Task: estimate the ωB97M-V/C-PCM//B3LYP-D4 result for the solution reaction HCl + Ge(OH)₃(NHGe(OH)₃) → Ge(OH)₃(NH₂) + GeCl(OH)₃ (solvent: water) (purely implicit solvation in pure water, undissociated molecules at 1 M) (remark: checked against only a few measurements).
Answer: ΔG of reaction (25 °C) -44.9 kJ mol⁻¹

Task: estimate the harmonic transition-state theory on r2SCAN+rVV10//rev-vdW-DF2 result for the reaction cyclo[C(CH2)CHCHCHCH]* → cyclo[C(CH)CHCHCHCH]* + H* on Rh(111) (remark: the same calculation in rev-vdW-DF2 missed its lab check on barriers; the slab's lower magnetic state isn't used).
Answer: log10 of the forward rate constant in s⁻¹ at 200 °C 4.2, log10 of the forward rate constant in s⁻¹ at 300 °C 5.7, log10 of the forward rate constant in s⁻¹ at 400 °C 6.8, log10 of the reverse rate constant in s⁻¹ at 300 °C, per site at unit coverages 8.4 and log10 of the reactive sticking coefficient at 300 °C 0.0

Q: What does HSE06 ΔSCF on r2SCAN geometries give for a Ga atom (with a share of the trapped electrons; neighbours O at 1.86, 1.91 and 1.93 Å; nearest metal Zn at 2.54 Å; 1.45 Å from the defect) at an O vacancy (charge 0; the missing O was bonded to 1 In, 1 Ga and 2 Zn; nearest metals Ga at 1.5 Å, Zn at 1.5 Å, In at 2.2 Å, Zn at 2.5 Å and Zn at 3.6 Å) in amorphous InGaZnO4 (cooled at 3 K/ps) (remark: not checked against measurements; a learned potential made the glass)?
A: The gallium 2p core-level binding energy minus its mean value in the film without defects is -0.52 eV.

Task: estimate the r2SCAN+rVV10 result for one CH4 molecule in amorphous Si₄₄N₆₂H₂₆ (a model of SiN:H at 20 at.% H concentration) (at one cell's limiting aperture, a ring window of 6 Si and 6 N atoms, centered 0.89 Å from the closest atom of the undeformed glass, nearest contact H–N 1.86 Å) (remark: the glass is a bond-switching model).
Answer: hop distance over the barrier 4.0 Å, maximum host-atom displacement between the endpoints of the migration step 1.2 Å, barrier height of that single hop above the higher of its two minima, at coarser numerical settings 0.52 eV and energy barrier for that single jump from its lower-energy side at coarser settings 3.69 eV

Q: What does BEEF-vdW on rescaled rev-vdW-DF2 geometries give for Ru(101̄1) with one top-layer Ru atom replaced by Mo (remark: the same calculation in rev-vdW-DF2 missed its lab check on pure metals)?
A: The E_f(Mo_Ru) with respect to solid Mo and Ru is -0.09 eV and the E_seg (vs. equivalent site 4.4 Å deep, negative when this site is preferred) is 0.19 eV.

Task: estimate the harmonic transition-state theory on optB88-vdW//rev-vdW-DF2 result for SiBrI* → SiI* + Br* on the Si-terminated TaSi₂(101̄2) surface (remark: the same calculation in rev-vdW-DF2 missed its lab check on barriers).
Answer: log10 of the forward rate constant in s⁻¹ at 200 °C 10.7, log10 of the forward rate constant in s⁻¹ at 300 °C 11.0, log10 of the forward rate constant in s⁻¹ at 400 °C 11.3 and log10 of the reverse rate constant in s⁻¹ at 300 °C, per site at unit coverages 4.7

Task: estimate the HSE06 on r2SCAN geometries result for the recoil ejection of O from the surface of rearranged form of bare monoclinic HfO2(001) (kick 25° from the outward normal at a random open azimuth to the O atom, which has 2 O-Hf bonds to the surface and is outermost, 1.06 nm² cell at 0 K) (remark: not checked against measurements).
Answer: rigid dissociation energy for loss of neutral O (no atoms relaxed) 9.38 eV

Task: estimate the vdW-DF2 result for HF adsorbed on bare NiSi(010), in the setting Pnma, whose b is the shortest axis (coverage 0.89 per nm², intact) (remark: not checked against measurements; the thin slab distorts; the surface is metastable, as it has a lower form; at best metastable, as a reacted form is lower in r2SCAN+rVV10).
Answer: electronic adsorption energy ΔE_ads, exothermic negative -0.18 eV

Q: What does r2SCAN+rVV10//rev-vdW-DF2 give for the surface step CHCC(C)CHCHC* + O* → CCHCHC(C)CC* + OH* on the (211) face of iridium (remark: not checked against measurements)?
A: The ΔrE for separately adsorbed species is 0.22 eV.

Q: What does r2SCAN+rVV10 give for antipolar orthorhombic (Pbca) Hf₀.₅Zr₀.₅O₂ doped with 6.25 cat.% Cr, charge-compensated by oxygen vacancies on 1.56% of the O sites (zero pressure, one Hf₁₅Zr₁₅Cr₂O₆₃ SQS)?
A: The effective coordination number (ECN) of Cr is 5.8, the average length of bonds to Cr is 2.026 Å, the effective coordination number (ECN) of Hf is 6.8, the average length of bonds to Hf is 2.131 Å, the effective coordination number (ECN) of Zr is 6.6 and the average length of bonds to Zr is 2.138 Å.

Q: What does r2SCAN + Boltzmann transport with a constant mean free path give for Pb₃CdZr₅ (space group P6₃/mcm) (at the r2SCAN equilibrium geometry) (remark: this method missed its lab check; so anisotropic that a polycrystal's value can lie far from the mean)?
A: The 295 K Hall concentration (unsigned, from the mean Hall coefficient) is 3.15 ×10²² cm⁻³ and the 295 K Hall mobility per nm of MFP is 0.855 cm²/(V s).

Q: What does PBE0-D3(BJ)//ωB97X-D3(BJ) give for the gas-phase dissociative ionization e⁻ + AlMe2(tBu) → AlMe2 + tBu⁺ + 2 e⁻ (remark: not checked against measurements)?
A: The thermodynamic threshold (T = 0 K) is 9.47 eV.

Task: estimate the ωB97M-V/C-PCM//B3LYP-D4 result for the aqueous cleavage of the Ti-O bond of TiF3-OTi(OH)3 (a cluster model of TiO2) by HF (3 further explicit waters, etchant at 1 mol/L, a path on which the metal first binds the new group) (remark: this method missed its lab check; rough, as its top isn't a saddle; the metal has fewer neighbors than in many solids, so may react far more easily than its film; the metal may hold too few waters; ωB97M-V's barriers on metals are below measured ones; forms with a further bridge, which can be much lower, were left out).
Answer: overall free-energy barrier ΔG‡ (25 °C, largest climb from the reactants or any earlier minimum) 71.2 kJ mol⁻¹ and log10 of the Eyring rate constant per bond (s⁻¹) at 25 °C and 1 M etchant 0.3

Task: estimate the r²SCAN result for an O atom (bonded to 2 In and 2 Zn; 2.70 Å from the defect) (the lower in coupling of 2 such) at interstitial H (charge -1; as a hydroxyl; nearest metals Zn at 2.2 Å, Zn at 2.3 Å, In at 2.5 Å, In at 2.6 Å and In at 2.6 Å) in In-Zn-O in the amorphous phase (In:Zn at. ratio 1:3) (remark: such values missed their lab check; a learned potential made the glass; it may ionize in a larger cell; metals trap two of the electrons, and in HSE06 such forms are almost never as stable as charge +1; includes a lasting rearrangement of the glass).
Answer: ¹⁷O QCC (C_Q) -0.95 MHz and quadrupolar asymmetry 0.89

Task: estimate the PBEsol ΔSCF on r2SCAN geometries result for a Hᵢ-Oᵢ pair in zinc-blende SiGe (an ordered alloy, charge -1, atom: O with 1 Si at 1.64 Å and 1 Ge at 1.83 Å, part of the defect) (remark: such values missed their lab check; one k-point can split like atoms by about 0.3 eV).
Answer: O 1s core-level binding energy shift relative to interstitial O in charge state 0 -0.42 eV

Task: estimate the CCSD(T)//ωB97X-D3(BJ) result for the gas-phase insertion reaction of SiF₂ with RhCl(CO)₂ giving Rh(SiClF₂)(CO)₂ (remark: the same calculation in ωB97M-V missed its lab check on activation energies; its basis overbinds saddles with such heavy atoms, so the barrier is probably too low).
Answer: singlet TS enthalpy at 298 K with respect to the isolated reactants (step 2 of 2) -179.9 kJ mol⁻¹

Q: What does r2SCAN+rVV10 on rescaled rev-vdW-DF2 geometries give for a layer of atomic H on the Si-terminated tetragonal WSi2(112) surface (9.7 × 10¹⁴ H atoms/cm²) (remark: the same calculation in rev-vdW-DF2 missed its lab check on pure metals)?
A: The mean adsorption energy per H atom (H taken from gaseous ½ H2, negative if exothermic) is -0.51 eV.

Q: What does r2SCAN+rVV10 give for the reaction Hf-N + H2O → Hf-OH + H-N of one molecule with one Hf-N bond in amorphous-phase Hf₂Si₂O₅N₂ (at one 2.12 Å bond picked as typical, with the attacked Hf bonded to 3 O and 2 N, and the leaving N to 1 Si and 2 Hf at angles of 99° and 135° to the bond, with the molecule beside it, before it reacts) (remark: a learned potential made the glass)?
A: The net charge on the attacked Hf by Bader partitioning is 2.57 e, the q_Bader(leaving N) is -1.91 e, the Bader charge of the oxygen from the molecule is -1.33 e and the atoms-in-molecules (AIM) net charge of the transferred hydrogen is 0.63 e.

Q: What does harmonic transition-state theory on optB88-vdW//rev-vdW-DF2 give for the surface step MoO₂I₂* + Si* → MoO₂I* + SiI* on the (110) face of molybdenum (remark: the same calculation in rev-vdW-DF2 missed its lab check on barriers)?
A: The base-10 logarithm of the per-site forward rate constant in s⁻¹ at 200 °C and unit coverages is -1.5, the base-10 logarithm of the per-site forward rate constant in s⁻¹ at 300 °C and unit coverages is 1.1 and the base-10 logarithm of the per-site forward rate constant in s⁻¹ at 400 °C and unit coverages is 2.8.

Q: What does HSE06 on r2SCAN+rVV10 geometries give for a MoS₂ multilayer (N = 4) with the atomic-plane sequence AbA CaC AbA BcB (bottom-up stacking notation, uppercase anions) (remark: not checked against measurements)?
A: The ΔV (electrostatic potential averaged over atomic sites, layer 2 − layer 1, counted from the bottom) is 56.0 mV, the ΔV (electrostatic potential averaged over atomic sites, layer 3 − layer 2, counted from the bottom) is -50.5 mV and the ΔV (electrostatic potential averaged over atomic sites, layer 4 − layer 3, counted from the bottom) is -56.6 mV.

Task: estimate the ωB97X-D3(BJ) result for the saddle point of the gas-phase CH₃CH₂OH + Si(OH)(OSiH₃)₃ → H₂O + Si(OSiH₃)₃(OCH₂CH₃) reaction (singlet path; second reactant: a molecular model of a lone silanol; surface modeled: silica).
Answer: modulus of the imaginary frequency ω‡ 938 cm⁻¹ and Hirshfeld fragment charge (first reactant) 0.21 e

Q: What does HSE06 give for tetragonal (P42/nmc) ZrO2 with Ce on 25% of the cation sites (stress-free, one quasi-random Zr24Ce8O64 cell) (remark: not checked against measurements)?
A: The ⟨ε∞⟩ is 4.97.

Q: What does LDA on r2SCAN+rVV10 geometries give for FE BaTiO₃ (tetragonal, P4mm, (001) orientation) between the O-terminated (110) faces of two RuO₂ electrodes shorted together (11 cation planes thick, ending in TiO2, rutile RuO2 strained to fit the film, abrupt single-domain model) (remark: not checked against measurements; sensitive to spin)?
A: The Ez in the film (+z along the out-of-plane polarization) is -0.2 MV/cm.

Task: estimate the PBE0-D3(BJ) result for gaseous Ti(NMe2)3(Me-amd) (Me-amd: N,N'-dimethylacetamidinato).
Answer: r_min(Ti–N), centre to ligand 1.887 Å, longest titanium-nitrogen distance from centre to ligand 2.217 Å, intrinsic atomic orbital charge on the central Ti 1.34 e and atoms-in-molecules (AIM) charge of the central Ti atom 2.15 e